Computed values

Task: estimate the DFT-PBEsol result for a 2D slab of Nb3 Re1 Se8 (space group Cm) (2-layer stack).
Answer: magnetization M 0.00 μB per atom

Q: What does DFT-r2SCAN give for the (10-11) surface of RhPd (space group P-3m1) (9.1 Å film)?
A: The surface energy σ is 2.08 J m⁻².

Task: estimate the r²SCAN+D3(BJ) result for Al substituting for Mg (site 1 of 3) in Mg3CdZn2S6 (space group Cm) (1 in 9).
Answer: calculated largest spacing between adjacent energy levels near the Fermi level 2.679 eV and calculated energy of the lowest unoccupied state relative to the highest occupied state 0.000 eV

Task: estimate the mBEEF result for the (010) Al1 As2 Ga2 N1 surface (space group Cm) (7.5 Å thick layer) (remark: doubtful: it includes the strain energy of another functional's geometry).
Answer: surface energy σ 0.56 J m⁻²

Q: What does DFT-HSE06 give for Co substituting for Ni in PdNi2S4 (space group I41/amd) (1 in 8) (remark: doubtful: it includes the strain energy of another functional's geometry)?
A: The substitutional energy is -0.73 eV.

Q: What does DFT-PBEsol give for a neutral Ca vacancy in Ca2Y2Au3 (space group R-3m) (28-atom cell, from the pure elements)?
A: The E$_{f}$ is 2.07 eV.

Task: estimate the DFT-r2SCAN result for neutral antisite S on the Se sublattice (S$_{\mathrm{Se}}$) (site 1 of 2) in Mo3 S6 Se2 V1 (space group P3m1) (supercell of 36 atoms).
Answer: near-Fermi-level density of states (DOS, window half-width ≈ 0.4 eV) 0.124 states/eV per atom, spin polarisation near the Fermi level -40.72 %, M$_{tot}$ per cell 2.832 μB and max. atomic spin moment m$_{s}$ 0.947 μB

Task: estimate the DFT-r2SCAN result for neutral antisite Au on the Cs sublattice (AuCs) in Ag1 Au2 Cs1 Se2 (space group C2/m) (supercell of 36 atoms).
Answer: mean outward relaxation of the nearest neighbours around the defect -0.205 Å and maximum displacement of a host atom from its unrelaxed position 1.252 Å

Q: What does DFT-PBEsol give for Li substituting for Ga in Mg2Cu3Ga (space group P63/mmc) (1 in 6)?
A: The substitutional energy is 0.96 eV.

Q: What does DFT-r2SCAN give for Co3Pd (space group P-6m2)?
A: The magnetization M is 1.45 μB per atom.

Task: estimate the r²SCAN+D3(BJ) result for Ba1 O3 Sn2 (space group C2/c).
Answer: directional harmonic mean hole mass ⟨1/m$_{h}$*⟩⁻¹ 0.714 m_0

Q: What does r²SCAN+rVV10 give for Ca2 Pt3 Rh1 Si4 (space group C222)?
A: The near-Fermi-level density of states (DOS, window half-width ≈ 0.4 eV) is 0.359 states/eV per atom.